Relaxed structures from a DFT study of interstitial Na at the threading edge (a-type) dislocation in AlN (P63mc)

They can include metastable forms and reference structures, such as a clean host or a free molecule. Learned potentials proposed many of the starting structures, and made any amorphous part.

The host after the guest has left (340 Al and 340 N atoms), relaxed in r2SCAN:
680
Lattice="26.4386 0 -0.0002 1.6211 26.9622 -0.0001 0 0 9.9566" pbc="T T T"
Al 22.189 16.195 0.003
Al 25.062 16.43 0.013
Al 1.544 16.659 0.002
Al 26.366 19.34 0.007
N 11.75 8.719 1.845
N 6.206 8.762 1.848
N 8.982 9.05 1.81
N 7.485 11.614 1.849
N 10.479 11.602 1.846
N 19.276 16.366 1.837
N 20.751 18.898 1.794
N 17.99 19.357 1.848
N 15.033 19.532 1.849
N 19.866 21.923 1.785
N 16.766 22.153 1.824
N 22.193 0.131 1.895
N 18.904 0.173 1.889
N 25.531 0.276 1.897
N 2.409 0.447 1.893
N 15.593 0.351 1.879
N 5.717 0.611 1.89
N 12.276 0.559 1.88
N 8.995 0.667 1.886
N 20.573 2.802 1.886
N 23.815 2.823 1.891
N 17.325 2.884 1.884
N 0.664 2.951 1.892
N 3.979 3.121 1.892
N 14.028 3.058 1.883
N 7.334 3.316 1.892
N 10.678 3.287 1.887
N 19.014 5.498 1.883
N 22.192 5.468 1.885
N 25.383 5.522 1.889
N 15.808 5.615 1.885
N 2.178 5.661 1.893
N 12.53 5.831 1.892
N 5.478 5.88 1.9
N 8.998 6.241 1.922
N 20.662 8.171 1.876
N 23.725 8.179 1.88
N 17.617 8.257 1.872
N 26.777 8.282 1.881
N 14.625 8.436 1.868
N 3.337 8.476 1.876
N 19.208 10.926 1.866
N 22.191 10.871 1.872
N 25.173 10.944 1.877
N 1.678 11.132 1.878
N 16.265 11.101 1.864
N 13.367 11.349 1.859
N 4.585 11.376 1.868
N 20.711 13.582 1.861
N 23.662 13.597 1.875
N 17.786 13.757 1.858
N 26.577 13.796 1.882
N 3.054 14.023 1.878
N 14.891 14.013 1.86
N 5.984 14.229 1.866
N 11.969 14.221 1.857
N 8.98 14.296 1.859
N 22.18 16.219 1.867
N 25.05 16.445 1.897
N 1.527 16.678 1.891
N 16.409 16.686 1.856
N 4.473 16.872 1.877
N 13.47 16.874 1.857
N 7.47 16.972 1.868
N 10.483 16.971 1.862
N 23.475 19.117 1.887
N 26.363 19.323 1.911
N 2.891 19.509 1.887
N 5.921 19.627 1.878
N 12.024 19.636 1.861
N 8.977 19.67 1.87
N 27.508 22.076 1.893
N 4.25 22.23 1.89
N 7.407 22.316 1.881
N 10.551 22.328 1.872
N 13.681 22.264 1.86
N 22.149 24.37 1.909
N 25.569 24.54 1.899
N 18.755 24.612 1.872
N 2.473 24.747 1.899
N 15.445 24.828 1.868
N 5.748 24.899 1.89
N 12.204 24.95 1.875
N 8.984 24.976 1.883
Al 19.241 18.098 2.438
Al 16.434 18.482 2.447
Al 18.167 21.171 2.406
Al 15.182 21.318 2.441
Al 20.379 23.689 2.425
Al 17.034 23.93 2.432
Al 13.789 24.055 2.447
Al 22.196 1.944 2.466
Al 18.939 1.984 2.463
Al 25.484 2.065 2.472
Al 2.352 2.233 2.472
Al 15.646 2.15 2.46
Al 5.681 2.41 2.469
Al 12.318 2.361 2.461
Al 8.999 2.479 2.464
Al 20.597 4.598 2.468
Al 23.797 4.618 2.471
Al 0.59 4.736 2.475
Al 17.388 4.68 2.466
Al 14.131 4.848 2.467
Al 3.865 4.903 2.476
Al 7.23 5.104 2.491
Al 10.785 5.074 2.489
Al 19.11 7.29 2.471
Al 22.195 7.259 2.474
Al 25.284 7.313 2.477
Al 1.912 7.445 2.48
Al 16.052 7.405 2.471
Al 4.904 7.637 2.48
Al 13.058 7.595 2.472
Al 7.715 7.938 2.485
Al 10.225 7.902 2.476
Al 17.684 10.047 2.468
Al 20.684 9.955 2.472
Al 23.703 9.964 2.477
Al 26.704 10.072 2.479
Al 14.732 10.231 2.465
Al 3.216 10.268 2.476
Al 6.114 10.53 2.469
Al 11.835 10.495 2.461
Al 8.978 10.746 2.463
Al 22.191 12.641 2.475
Al 19.202 12.701 2.466
Al 25.176 12.721 2.482
Al 1.668 12.925 2.479
Al 16.264 12.889 2.462
Al 13.363 13.136 2.461
Al 4.581 13.159 2.475
Al 7.496 13.361 2.471
Al 10.455 13.351 2.466
Al 20.688 15.332 2.466
Al 23.679 15.35 2.492
Al 17.756 15.529 2.455
Al 26.591 15.581 2.485
Al 3.06 15.814 2.482
Al 14.875 15.805 2.456
Al 5.995 16.003 2.475
Al 11.948 15.994 2.462
Al 8.974 16.064 2.468
Al 22.169 17.937 2.458
Al 25.029 18.222 2.476
Al 1.474 18.475 2.492
Al 4.436 18.661 2.478
Al 13.493 18.658 2.454
Al 7.456 18.753 2.47
Al 10.488 18.752 2.463
Al 20.586 20.499 2.524
Al 26.07 21.082 2.544
Al 2.707 21.299 2.469
Al 5.846 21.413 2.471
Al 12.094 21.423 2.454
Al 8.977 21.456 2.463
Al 23.949 23.698 2.536
Al 27.297 23.85 2.465
Al 4.143 24.012 2.472
Al 7.377 24.105 2.466
Al 10.582 24.119 2.458
Al 22.167 26.239 2.455
Al 25.52 26.348 2.455
Al 18.837 26.414 2.452
Al 2.405 26.53 2.472
Al 15.512 26.621 2.452
Al 5.71 26.689 2.468
Al 12.233 26.749 2.457
Al 8.983 26.774 2.463
N 24.308 21.854 2.738
Al 23.118 20.605 2.88
N 21.528 20.667 4.073
N 7.686 7.842 4.335
N 10.259 7.82 4.331
N 6.119 10.5 4.348
N 11.832 10.469 4.343
N 8.977 10.717 4.319
N 13.352 13.116 4.348
N 7.505 13.341 4.345
N 10.448 13.331 4.341
N 20.69 15.335 4.343
N 17.771 15.544 4.342
N 14.873 15.786 4.346
N 11.945 15.978 4.347
N 22.244 17.924 4.334
N 19.366 18.179 4.312
N 16.482 18.462 4.335
N 13.514 18.647 4.347
N 18.459 21.1 4.317
N 20.414 23.678 4.348
N 18.932 2.014 4.375
N 22.196 1.986 4.379
N 25.494 2.119 4.379
N 15.643 2.171 4.372
N 2.357 2.269 4.381
N 5.689 2.439 4.383
N 12.315 2.382 4.376
N 9.001 2.5 4.379
N 20.596 4.62 4.372
N 23.797 4.645 4.375
N 17.39 4.698 4.371
N 0.59 4.765 4.377
N 3.863 4.928 4.382
N 14.135 4.867 4.374
N 7.248 5.136 4.387
N 10.769 5.107 4.381
N 19.115 7.295 4.363
N 22.195 7.267 4.367
N 25.28 7.319 4.369
N 1.898 7.442 4.366
N 16.067 7.4 4.358
N 4.872 7.613 4.358
N 13.09 7.572 4.351
N 17.68 10.039 4.356
N 20.682 9.954 4.36
N 23.705 9.961 4.365
N 26.709 10.061 4.367
N 3.222 10.249 4.363
N 14.729 10.216 4.353
N 22.191 12.639 4.361
N 19.195 12.696 4.351
N 25.188 12.707 4.368
N 1.686 12.901 4.368
N 16.257 12.881 4.351
N 4.597 13.136 4.36
N 23.697 15.336 4.37
N 26.617 15.55 4.372
N 3.079 15.789 4.37
N 6.009 15.985 4.359
N 8.978 16.051 4.351
N 25.052 18.191 4.365
N 1.49 18.443 4.382
N 4.45 18.644 4.372
N 7.466 18.745 4.363
N 10.499 18.745 4.355
N 26.148 21.056 4.442
N 2.739 21.294 4.381
N 15.27 21.305 4.351
N 5.86 21.415 4.376
N 12.124 21.421 4.359
N 8.991 21.458 4.366
N 17.066 23.902 4.35
N 23.966 23.878 4.449
N 27.304 23.881 4.391
N 4.152 24.033 4.384
N 7.386 24.12 4.375
N 10.592 24.129 4.367
N 13.806 24.057 4.359
N 22.16 26.298 4.375
N 18.837 26.426 4.369
N 25.542 26.45 4.372
N 2.413 26.572 4.384
N 15.517 26.63 4.367
N 5.719 26.718 4.381
N 8.989 26.794 4.375
N 12.237 26.764 4.37
Al 15.6 0.374 4.945
Al 12.279 0.576 4.945
Al 8.994 0.684 4.949
Al 17.328 2.905 4.949
Al 14.031 3.08 4.946
Al 7.332 3.337 4.946
Al 10.677 3.311 4.941
Al 15.819 5.622 4.945
Al 12.541 5.835 4.928
Al 5.459 5.885 4.934
Al 8.983 6.294 4.851
Al 11.746 8.682 4.944
Al 8.98 8.99 4.932
Al 14.87 13.986 4.949
Al 16.395 16.658 4.944
Al 13.46 16.854 4.949
Al 20.902 18.982 4.944
Al 18.031 19.313 4.932
Al 15.058 19.511 4.943
Al 20.182 21.922 4.934
Al 16.901 22.121 4.938
Al 24.588 22.113 4.869
Al 13.719 22.264 4.944
Al 18.787 24.627 4.934
Al 15.463 24.832 4.939
Al 12.209 24.962 4.946
Al 18.918 0.207 4.951
Al 22.211 0.177 4.956
Al 25.539 0.332 4.966
Al 2.407 0.477 4.962
Al 5.715 0.632 4.955
Al 20.577 2.822 4.954
Al 23.82 2.849 4.956
Al 0.665 2.981 4.959
Al 3.975 3.145 4.955
Al 19.019 5.506 4.952
Al 22.194 5.476 4.956
Al 25.381 5.532 4.956
Al 2.167 5.672 4.953
Al 17.62 8.249 4.955
Al 20.663 8.165 4.958
Al 23.726 8.174 4.962
Al 26.776 8.274 4.963
Al 14.631 8.419 4.953
Al 3.331 8.459 4.962
Al 6.211 8.724 4.95
Al 19.201 10.913 4.958
Al 22.192 10.858 4.965
Al 25.184 10.926 4.969
Al 1.693 11.11 4.967
Al 16.255 11.084 4.954
Al 13.352 11.323 4.95
Al 4.6 11.351 4.961
Al 7.495 11.584 4.954
Al 10.464 11.571 4.95
Al 20.704 13.566 4.963
Al 23.677 13.57 4.978
Al 17.777 13.749 4.952
Al 26.606 13.763 4.976
Al 3.077 14.001 4.968
Al 6 14.209 4.961
Al 11.952 14.198 4.951
Al 8.978 14.279 4.954
Al 22.189 16.176 4.976
Al 19.293 16.39 4.952
Al 25.111 16.38 4.99
Al 1.561 16.662 4.983
Al 4.49 16.859 4.97
Al 7.474 16.962 4.96
Al 10.478 16.96 4.954
Al 26.408 19.313 5.023
Al 2.902 19.507 4.981
Al 5.924 19.625 4.968
Al 12.033 19.629 4.95
Al 8.979 19.667 4.958
Al 27.572 22.099 5.023
Al 4.255 22.241 4.974
Al 7.409 22.325 4.961
Al 10.562 22.334 4.952
Al 22.21 24.487 4.978
Al 25.625 24.693 5.015
Al 2.473 24.781 4.971
Al 5.746 24.92 4.962
Al 8.984 24.991 4.954
Al 23.595 18.722 5.245
N 24.341 21.923 6.687
N 14.626 8.438 6.846
N 11.75 8.718 6.823
N 6.206 8.762 6.826
N 8.982 9.05 6.788
N 19.209 10.931 6.845
N 16.267 11.107 6.843
N 13.367 11.349 6.837
N 4.585 11.376 6.846
N 7.485 11.614 6.827
N 10.479 11.602 6.825
N 20.711 13.589 6.839
N 17.795 13.775 6.837
N 14.891 14.013 6.838
N 5.985 14.23 6.845
N 11.97 14.221 6.835
N 8.98 14.296 6.837
N 22.18 16.224 6.835
N 19.302 16.419 6.826
N 16.411 16.685 6.833
N 13.474 16.873 6.836
N 7.471 16.972 6.847
N 10.485 16.972 6.84
N 20.844 19.024 6.786
N 18.011 19.338 6.807
N 15.054 19.522 6.827
N 12.034 19.634 6.839
N 8.98 19.669 6.848
N 20.22 21.821 6.823
N 16.917 22.094 6.829
N 13.724 22.252 6.841
N 18.789 24.575 6.847
N 15.47 24.802 6.847
N 22.202 0.139 6.876
N 18.913 0.173 6.865
N 15.603 0.339 6.858
N 25.534 0.29 6.876
N 2.411 0.45 6.871
N 12.284 0.549 6.859
N 5.718 0.61 6.868
N 8.998 0.664 6.864
N 20.574 2.804 6.865
N 23.816 2.828 6.869
N 17.326 2.883 6.862
N 0.666 2.956 6.871
N 3.98 3.122 6.87
N 14.031 3.054 6.862
N 7.335 3.315 6.87
N 10.68 3.283 6.865
N 19.014 5.499 6.861
N 22.192 5.47 6.863
N 25.384 5.524 6.867
N 15.809 5.615 6.863
N 2.179 5.663 6.872
N 12.531 5.829 6.87
N 5.478 5.88 6.879
N 8.998 6.241 6.9
N 20.662 8.173 6.854
N 23.725 8.181 6.858
N 17.617 8.259 6.851
N 26.777 8.284 6.86
N 3.337 8.477 6.855
N 22.191 10.875 6.851
N 25.173 10.947 6.856
N 1.678 11.134 6.857
N 23.663 13.602 6.854
N 26.577 13.802 6.863
N 3.054 14.024 6.856
N 25.054 16.463 6.872
N 1.529 16.68 6.867
N 4.474 16.873 6.856
N 26.348 19.303 6.875
N 2.887 19.51 6.868
N 5.921 19.626 6.857
N 27.516 22.078 6.896
N 4.245 22.224 6.871
N 7.409 22.314 6.86
N 10.564 22.325 6.851
N 22.131 24.406 6.866
N 25.635 24.594 6.895
N 2.484 24.752 6.875
N 5.751 24.898 6.868
N 12.214 24.942 6.854
N 8.988 24.973 6.861
N 23.468 19.083 6.976
Al 22.197 1.946 7.449
Al 18.939 1.981 7.443
Al 15.65 2.142 7.438
Al 5.682 2.409 7.447
Al 12.322 2.355 7.439
Al 9 2.477 7.443
Al 20.597 4.6 7.447
Al 17.388 4.679 7.444
Al 14.133 4.846 7.445
Al 19.11 7.292 7.449
Al 16.053 7.405 7.449
Al 13.059 7.595 7.45
Al 17.684 10.049 7.446
Al 14.734 10.234 7.443
Al 6.114 10.53 7.447
Al 11.836 10.495 7.44
Al 8.978 10.746 7.441
Al 19.204 12.707 7.444
Al 16.271 12.899 7.439
Al 13.365 13.137 7.439
Al 7.497 13.362 7.449
Al 10.456 13.352 7.444
Al 20.691 15.343 7.448
Al 17.777 15.559 7.432
Al 14.881 15.805 7.435
Al 11.951 15.994 7.441
Al 8.975 16.065 7.447
Al 19.33 18.197 7.41
Al 16.468 18.481 7.424
Al 13.507 18.659 7.432
Al 7.457 18.753 7.449
Al 10.494 18.753 7.441
Al 18.432 21.096 7.396
Al 15.257 21.305 7.411
Al 12.116 21.42 7.43
Al 8.983 21.455 7.442
Al 20.443 23.665 7.422
Al 17.072 23.894 7.414
Al 13.804 24.045 7.426
Al 7.379 24.103 7.445
Al 10.588 24.117 7.437
Al 18.853 26.393 7.428
Al 15.523 26.605 7.428
Al 5.711 26.688 7.448
Al 12.237 26.744 7.435
Al 8.984 26.772 7.441
Al 25.486 2.071 7.456
Al 2.352 2.234 7.452
Al 23.797 4.621 7.451
Al 0.591 4.739 7.454
Al 3.866 4.903 7.455
Al 7.231 5.104 7.469
Al 10.788 5.071 7.467
Al 22.195 7.261 7.452
Al 25.284 7.314 7.456
Al 1.913 7.447 7.459
Al 4.905 7.638 7.458
Al 7.715 7.938 7.463
Al 10.225 7.902 7.455
Al 20.684 9.957 7.451
Al 23.703 9.966 7.456
Al 26.703 10.074 7.458
Al 3.216 10.27 7.455
Al 22.191 12.646 7.455
Al 25.175 12.725 7.462
Al 1.668 12.928 7.459
Al 4.581 13.16 7.453
Al 23.68 15.36 7.47
Al 26.587 15.593 7.471
Al 3.058 15.816 7.462
Al 5.996 16.003 7.454
Al 22.169 17.932 7.502
Al 1.457 18.484 7.48
Al 4.432 18.661 7.459
Al 21.59 20.611 7.485
Al 25.908 21.109 7.478
Al 2.689 21.294 7.48
Al 5.844 21.412 7.452
Al 23.966 23.588 7.48
Al 27.309 23.85 7.473
Al 4.144 24.009 7.453
Al 22.181 26.229 7.461
Al 25.524 26.356 7.486
Al 2.404 26.532 7.455
Al 25.015 18.255 7.551
N 15.642 2.171 9.349
N 17.389 4.699 9.349
N 19.115 7.293 9.341
N 22.195 7.265 9.345
N 25.279 7.317 9.347
N 1.897 7.441 9.345
N 16.066 7.399 9.337
N 4.871 7.613 9.336
N 13.09 7.572 9.329
N 7.686 7.842 9.313
N 10.258 7.82 9.309
N 17.679 10.038 9.334
N 20.682 9.952 9.338
N 23.704 9.96 9.344
N 26.707 10.062 9.345
N 14.728 10.215 9.331
N 3.219 10.251 9.342
N 6.118 10.5 9.326
N 11.832 10.468 9.321
N 8.976 10.717 9.298
N 22.19 12.637 9.339
N 19.194 12.694 9.329
N 25.184 12.709 9.346
N 1.677 12.908 9.348
N 16.254 12.877 9.327
N 4.594 13.135 9.339
N 13.351 13.115 9.327
N 7.503 13.341 9.323
N 10.447 13.331 9.319
N 20.691 15.333 9.325
N 23.684 15.338 9.347
N 17.76 15.533 9.316
N 14.869 15.785 9.326
N 6.004 15.985 9.338
N 11.942 15.978 9.325
N 8.975 16.051 9.33
N 19.313 18.158 9.286
N 16.463 18.462 9.318
N 13.505 18.647 9.325
N 7.46 18.745 9.341
N 10.494 18.745 9.333
N 21.518 20.619 9.349
N 26.07 20.998 9.327
N 18.405 21.099 9.304
N 15.25 21.305 9.317
N 12.117 21.421 9.334
N 8.987 21.458 9.344
N 20.397 23.661 9.342
N 17.059 23.91 9.328
N 23.882 23.885 9.304
N 10.59 24.13 9.345
N 13.803 24.059 9.337
N 18.832 26.422 9.343
N 15.514 26.632 9.342
N 12.235 26.765 9.347
N 18.926 2.016 9.354
N 22.196 1.973 9.36
N 25.491 2.103 9.363
N 2.356 2.264 9.361
N 5.688 2.438 9.361
N 12.315 2.383 9.353
N 9 2.5 9.357
N 20.597 4.616 9.352
N 23.797 4.639 9.355
N 0.588 4.76 9.357
N 3.862 4.927 9.36
N 14.135 4.867 9.351
N 7.247 5.136 9.365
N 10.769 5.107 9.359
N 26.583 15.57 9.358
N 3.069 15.787 9.35
N 22.197 17.916 9.353
N 24.976 18.22 9.415
N 1.468 18.429 9.369
N 4.438 18.645 9.351
N 2.715 21.293 9.379
N 5.852 21.415 9.355
N 27.297 23.871 9.381
N 4.148 24.031 9.364
N 7.384 24.12 9.354
N 22.132 26.3 9.375
N 25.536 26.407 9.388
N 2.411 26.561 9.365
N 5.718 26.716 9.36
N 8.988 26.794 9.353
Al 8.983 6.294 9.829
Al 20.145 21.859 9.846
Al 22.204 0.143 9.926
Al 18.908 0.205 9.926
Al 25.526 0.299 9.941
Al 15.598 0.372 9.919
Al 2.402 0.47 9.939
Al 5.713 0.631 9.933
Al 12.277 0.578 9.921
Al 8.993 0.684 9.926
Al 20.577 2.814 9.93
Al 23.818 2.838 9.934
Al 17.327 2.906 9.927
Al 0.661 2.973 9.937
Al 3.973 3.143 9.933
Al 14.03 3.08 9.923
Al 7.331 3.337 9.924
Al 10.676 3.311 9.919
Al 19.02 5.504 9.93
Al 22.195 5.473 9.934
Al 25.38 5.529 9.935
Al 15.819 5.622 9.923
Al 2.165 5.67 9.931
Al 12.541 5.835 9.906
Al 5.458 5.885 9.912
Al 17.62 8.247 9.933
Al 20.663 8.164 9.936
Al 23.725 8.173 9.94
Al 26.775 8.274 9.941
Al 14.63 8.419 9.931
Al 3.33 8.459 9.94
Al 6.211 8.723 9.928
Al 11.745 8.682 9.922
Al 8.98 8.99 9.91
Al 19.201 10.911 9.936
Al 22.192 10.858 9.943
Al 25.182 10.928 9.947
Al 1.69 11.114 9.944
Al 16.254 11.082 9.931
Al 13.352 11.322 9.928
Al 4.598 11.351 9.939
Al 7.494 11.584 9.932
Al 10.464 11.571 9.928
Al 20.704 13.566 9.939
Al 17.774 13.744 9.927
Al 26.594 13.777 9.95
Al 3.073 14.001 9.947
Al 14.87 13.986 9.926
Al 5.997 14.21 9.939
Al 11.951 14.198 9.929
Al 8.976 14.279 9.932
Al 19.282 16.382 9.911
Al 16.393 16.658 9.917
Al 4.481 16.859 9.946
Al 13.457 16.855 9.925
Al 7.47 16.962 9.938
Al 10.475 16.96 9.931
Al 20.832 18.98 9.887
Al 23.46 19.137 9.936
Al 18.01 19.325 9.893
Al 15.044 19.516 9.914
Al 5.915 19.625 9.944
Al 12.026 19.63 9.927
Al 8.974 19.668 9.935
Al 16.877 22.122 9.872
Al 27.436 22.057 9.926
Al 4.235 22.238 9.947
Al 7.403 22.324 9.938
Al 10.557 22.334 9.928
Al 13.709 22.265 9.914
Al 22.231 24.431 9.906
Al 25.512 24.536 9.916
Al 18.786 24.618 9.908
Al 2.452 24.76 9.945
Al 15.459 24.836 9.914
Al 5.741 24.917 9.939
Al 8.982 24.991 9.932
Al 12.206 24.963 9.923
Al 23.673 13.576 9.952
Al 2.878 19.506 9.953
